Computed values

formula, space group, system, method, remark, result
Fe₂Pd₆Au, Fmmm, spin polarisation off, LDA, doubtful: it includes the strain energy of another functional's geometry, relative energy vs. the run started from ferromagnetic order 789.4 meV per Fe atom
Ru₃Co₂, I4/mmm, uniaxial strain ε = -1.2% along [001], PBEsol, -, electronic density of states near the Fermi level (within about 0.2 eV) 1.317 states/eV per atom; DOS spin polarization near EF -7.85 %; highest spin moment of any atom 1.198 μ_B; MCA energy (positive for easy-axis anisotropy) -0.051 meV atom⁻¹; uniaxial magnetocrystalline anisotropy constant Ku (positive for easy axis) -0.673 MJ/m³; orbital magnetic moment of the most magnetic element 0.048 μ_B
Mg2ScNi9, R-3m, -, PBEsol+DMFT, -, long-time d-shell moment in the paramagnet (maximum over sites) 0.163 μ_B; maximum instantaneous local moment of a d shell 0.998 μ_B; quasiparticle mass enhancement 1.729
ZrPdGe₂, P4/nmm, -, r2SCAN, -, heat of formation -0.62 eV atom⁻¹